Calculated properties

- SnCs2Cl4I2 (I4/mmm, tetragonal): HSE06 ΔH_f -1.4 eV per atom
- Al3Pt2Ru2Ti (P4mm, tetragonal): PET-OMat-S (machine-learned potential) ΔH_f -0.9 eV per atom
- InCdAu8Sb6 (Immm, orthorhombic): SOGGA (remark: doubtful: it includes the strain energy of another functional's geometry) ΔH_f 0.0 eV per atom
- CsFr3H4O4 (P1, triclinic): HSE06 ΔH_f -1.2 eV per atom
- CuAg3 (P4/nmm, tetragonal): r2SCAN-L (remark: doubtful: it includes the strain energy of another functional's geometry) ΔH_f 0.0 eV per atom
- Pt6Y2P (R-3m, rhombohedral): PBEsol ΔH_f -1.0 eV per atom
- RbIF (I4/mmm, tetragonal): PBEsol ΔH_f -1.9 eV per atom
- TiTa2Nb2 (C2/m): PET-OMat-S (machine-learned potential) ΔH_f 0.0 eV per atom
- FeSnMgF6 (C2, monoclinic): PBEsol ΔH_f -2.5 eV per atom
- IrNiSe4 (C2/m), sheet, 1 layer: LDA (remark: doubtful: it includes the strain energy of another functional's geometry) ΔH_f 0.0 eV per atom
- AgSb2Te4 (R-3m, rhombohedral): r²SCAN (remark: doubtful: it includes the strain energy of another functional's geometry) ΔH_f -0.1 eV per atom
- MoRh (P4/mmm): PET-OMat-S (machine-learned potential) ΔH_f -0.2 eV per atom
- IrMoNbZr (F-43m, cubic): LDA (remark: doubtful: it includes the strain energy of another functional's geometry) ΔH_f -0.4 eV per atom
- Mg3YScCo2 (C2/m): SevenNet-l3i5 (machine-learned potential) ΔH_f -0.2 eV per atom
- hexagonal Laves phase ReBe2: r²SCAN ΔH_f -0.4 eV per atom
- Sn6CdZnTe8 (I4/mmm, tetragonal): PET-MAD-S 1.6 (machine-learned potential) ΔH_f -0.3 eV per atom
- Li5NBr2 (Immm, orthorhombic): MS1 (remark: doubtful: it includes the strain energy of another functional's geometry) ΔH_f -1.1 eV per atom
- Ta3SiGe4 (P-43m, cubic): PBEsol ΔH_f 0.9 eV per atom
- SnCdAsSb (Cc, monoclinic): HSE06 (remark: doubtful: it includes the strain energy of another functional's geometry) ΔH_f -0.1 eV per atom
- GaRh2La2 (Cmce, orthorhombic): PBEsol ΔH_f -0.8 eV per atom
- LuSbO4 (P4/nbm, tetragonal): LDA (remark: doubtful: it includes the strain energy of another functional's geometry) ΔH_f -2.7 eV per atom
- BiSbSe2Te (P21/m), sheet, 1 layer: PET-MAD-S 1.6 (machine-learned potential) (remark: doubtful: it includes the strain energy of another functional's geometry) ΔH_f -0.3 eV per atom
- K2Li2TiSe4 (C222): PBEsol ΔH_f -1.2 eV per atom
- ZrVN2 (P3m1): MS0 ΔH_f -1.3 eV per atom
- Ag4TeO4S (P2_13, cubic): LDA (remark: doubtful: it includes the strain energy of another functional's geometry) ΔH_f -0.8 eV per atom
- LaAgMo2O8 (I-4): r²SCAN ΔH_f -2.4 eV per atom
- PdLaSi (P6_3/mmc, hexagonal): PET-OMat-S (machine-learned potential) ΔH_f -0.9 eV per atom
- Zn3CdS4 (R3m, rhombohedral): PBEsol ΔH_f -0.8 eV per atom
- TiHf2Se4Te2 (C2/m, monoclinic), freestanding sheet, 1 monolayer: HSE06+D3(BJ) (remark: doubtful: it includes the strain energy of another functional's geometry) ΔH_f -1.1 eV per atom
- Cd5STe2Se2 (Cm, monoclinic): PET-MAD-S 1.6 (machine-learned potential) ΔH_f -0.6 eV per atom
- Ga10Ru4CaSr (C2/m, monoclinic): r²SCAN ΔH_f -0.4 eV per atom
- Cd8S5SeTe2 (Pmm2, orthorhombic): SevenNet-0 (machine-learned potential) ΔH_f -0.6 eV per atom